{"formula": "Hf6As2S", "sg": "C2/m", "xc": "r2SCAN", "average volume of hafnium atoms by Bader partitioning [Å^3]": 17.8, "average volume of arsenic atoms by Bader partitioning [Å^3]": 23.3, "average volume of sulfur atoms by Bader partitioning [Å^3]": 19.6}
{"formula": "CrIr₅", "sg": "Cmmm", "xc": "r2SCAN", "unscreened free-electron (Drude) plasma energy [eV]": 7.44, "minimum principal-axis bare plasma energy ħω_p,min [eV]": 6.70, "−Re(ε)/Im(ε) at a wavelength of 633 nm": 0.27, "solar absorptivity of the opaque material [%]": 27, "luminous transmittance T_lum for a 10 nm thin film [%]": 9, "bandwidth of hyperbolic dispersion [eV]": 0.00}
{"formula": "Ca₃Zn₄Sn₂", "sg": "C2/m", "xc": "r2SCAN", "bulk modulus B_0 [GPa]": 44}
{"formula": "HfTa(PO₄)₃", "sg": "R3c", "xc": "r2SCAN", "effective mass of electrons [m0]": 3.20}
{"formula": "AuIn2Ga2", "sg": "P4/mbm", "xc": "r2SCAN", "ρλ product along the least favorable axis [×10⁻¹⁶ Ω m²]": 12.0}
{"formula": "Pd₈PtBi₂", "sg": "Immm", "xc": "r2SCAN", "absorption cross section per unit volume of a small sphere in water from 400 to 700 nm [μm²/μm³]": 17, "absorption cross section per unit volume of a small sphere in water from 700 to 1350 nm [μm²/μm³]": 3.6}
{"formula": "ordered Zr₀.₁₈₇₅Ti₀.₈₁₂₅", "sg": "Amm2", "xc": "r2SCAN", "average volume of zirconium atoms by Bader partitioning [Å^3]": 22.5, "average volume of titanium atoms by Bader partitioning [Å^3]": 17.5}
{"formula": "LiTlNpF6", "sg": "P-31c", "xc": "r2SCAN", "magnetization M [Bohr magnetons per atom]": 0.00}